With r2SCAN+rVV10, we obtain for Sn2La6AsSe3 in No. 12 a volume-specific absorption cross-section σ_abs/V of a small sphere in H₂O (400–700 nm) of 15 μm²/μm³ and a volume-specific absorption cross-section σ_abs/V of a small sphere in H₂O (700–1350 nm) of 8.1 μm²/μm³.
Calculations on Rh9WTi2 in No. 160 with r²SCAN yield a volume-specific absorption cross-section σ_abs/V of a small sphere in H₂O (400–700 nm) of 5.5 μm²/μm³ and a volume-specific absorption cross-section σ_abs/V of a small sphere in H₂O (700–1350 nm) of 3.2 μm²/μm³.
Calculations on Sn3Pd5Ba in No. 63 with r²SCAN yield a volume-specific absorption cross-section σ_abs/V of a small sphere in H₂O (400–700 nm) of 25 μm²/μm³ and a volume-specific absorption cross-section σ_abs/V of a small sphere in H₂O (700–1350 nm) of 5.4 μm²/μm³.
Calculations on Zn2Ba3Ge4 in No. 12 with r²SCAN yield a volume-specific absorption cross-section σ_abs/V of a small sphere in H₂O (400–700 nm) of 13 μm²/μm³ and a volume-specific absorption cross-section σ_abs/V of a small sphere in H₂O (700–1350 nm) of 5.1 μm²/μm³.
With r²SCAN, we obtain for ZnIr2Ge in No. 123 a volume-specific absorption cross-section σ_abs/V of a small sphere in H₂O (400–700 nm) of 14 μm²/μm³ and a volume-specific absorption cross-section σ_abs/V of a small sphere in H₂O (700–1350 nm) of 5.8 μm²/μm³.
With r²SCAN, we obtain for Ga5Ag7La in No. 44 a volume-specific absorption cross-section σ_abs/V of a small sphere in H₂O (400–700 nm) of 15 μm²/μm³ and a volume-specific absorption cross-section σ_abs/V of a small sphere in H₂O (700–1350 nm) of 3.0 μm²/μm³.
Calculations on Ga2Pt7Sr3 in No. 166 with r²SCAN yield a volume-specific absorption cross-section σ_abs/V of a small sphere in H₂O (400–700 nm) of 19 μm²/μm³ and a volume-specific absorption cross-section σ_abs/V of a small sphere in H₂O (700–1350 nm) of 4.5 μm²/μm³.
Calculations on Au9Mg2 in No. 12 with r²SCAN yield a volume-specific absorption cross-section σ_abs/V of a small sphere in H₂O (400–700 nm) of 27 μm²/μm³ and a volume-specific absorption cross-section σ_abs/V of a small sphere in H₂O (700–1350 nm) of 1.8 μm²/μm³.
Calculations on Ga2InSc2 in No. 127 with r²SCAN yield a volume-specific absorption cross-section σ_abs/V of a small sphere in H₂O (400–700 nm) of 14 μm²/μm³ and a volume-specific absorption cross-section σ_abs/V of a small sphere in H₂O (700–1350 nm) of 6.1 μm²/μm³.
With r²SCAN, we obtain for Rh4ZrCa3 in No. 123 a volume-specific absorption cross-section σ_abs/V of a small sphere in H₂O (400–700 nm) of 26 μm²/μm³ and a volume-specific absorption cross-section σ_abs/V of a small sphere in H₂O (700–1350 nm) of 5.9 μm²/μm³.
Calculations on ordered MgGa3.75Al0.25 in No. 123 with r²SCAN yield a volume-specific absorption cross-section σ_abs/V of a small sphere in H₂O (400–700 nm) of 3.1 μm²/μm³ and a volume-specific absorption cross-section σ_abs/V of a small sphere in H₂O (700–1350 nm) of 0.70 μm²/μm³.
Calculations on PdSr3 in No. 63 with r2SCAN+rVV10 yield a volume-specific absorption cross-section σ_abs/V of a small sphere in H₂O (400–700 nm) of 47 μm²/μm³ and a volume-specific absorption cross-section σ_abs/V of a small sphere in H₂O (700–1350 nm) of 7.3 μm²/μm³.